First-principles data

At the r²SCAN level, B in place of Si at the coincident-lattice interface between the Si-terminated (111) face of NiSi2 and the N-terminated (111) face of TiN (substituting for Si 0.6 Å from the interface plane, one solute atom per 0.88 nm², matched at 7:12 surface cells, rotated by 10.9°, TiN strained by -2.8% and -2.8%) (remark: not checked against measurements; an idealized interface, with no sites tried inside the TiN; the solute relaxes over 1 Å off that site) shows an E_seg relative to a substitutional site in bulk NiSi2 (negative if bound) of -0.70 eV.